According to ωB97X-D3(BJ), gaseous AlH3(SMe2) (name: (dimethyl sulfide)trihydridoaluminium) has a distance between the central Al atom and a coordinating H atom of 1.598 Å, an Al–S distance of 2.428 Å, a smallest angle between two Al–H bonds at the same Al atom of 117 °, a largest ∠H–Al–H of 119 °, a H-Al-S bond angle (min.) of 96 ° and a widest H–Al–S angle of 99 °.
According to ωB97X-D3(BJ), gaseous AlH2(CF3)⁻ (doublet, anion of: dihydrido(trifluoromethyl)aluminium) has a distance between the central Al atom and a coordinating H atom of 1.625 Å, an Al–C distance of 2.083 Å, a bond angle ∠(C–Al–H) of 106 ° and a θ(H–Al–H) of 114 °.